[r2SCAN+rVV10] amorphous Al2SiO5, reaction Al-O + H2 → Al-H + H-O of one molecule with one Al-O bond, at one 1.76 Å bond picked as typical, with the attacked Al bonded to 4 O, and the leaving O to 3 Al at angles of 114° and 128° to the bond, with the molecule beside it, before it reacts (remark: a learned potential made the glass): distance from the attacked Al to the leaving O = 1.76 Å, distance from the attacked Al to the molecule's attacking H = 3.11 Å, distance from the molecule's attacking H to the transferred H = 0.75 Å, distance from the leaving O to the transferred H = 2.79 Å
[r2SCAN+rVV10] non-crystalline HfAl2O5, reaction Al-O + H2 → Al-H + H-O of one molecule with one Al-O bond, post-reaction structure for one scissile bond (1.66 Å, chosen for a low TS), attacked Al center bound to 4 O, leaving-group O to 2 Al at 139° to the scissile bond (remark: a learned potential made the glass; other bonds change too; the attacked bond doesn't fully break): distance from the attacked Al to the leaving O = 1.78 Å, distance from the attacked Al to the molecule's attacking H = 1.88 Å, distance from the molecule's attacking H to the transferred H = 2.29 Å, distance from the leaving O to the transferred H = 1.02 Å